Compound; Case; Method; Remark; log10(rate on oxidised Co / rate on SiO2) at 150 °C; log10(rate on oxidised Co / rate on SiO2) at 250 °C
wurtzite CoO(0001) with 5.7 bridging OH per nm² (a model of cobalt's native oxide) versus amorphous SiO2 with 4.1 OH per nm²; "initial uptake of HfCl4 after the inhibitor aniline (100 Pa; a full layer wherever it stays), P_prec = 10 Pa"; transition-state theory on r2SCAN+rVV10 (no better than guessing on published processes); "this method missed its lab check on sticking probabilities; first steps on ideal surfaces, not a film's selectivity; one patch of a glass that a learned potential made; the slab has a lower form; this approach missed its lab check on selectivity; uptake on oxidised Co may be too high"; 0.0; 0.0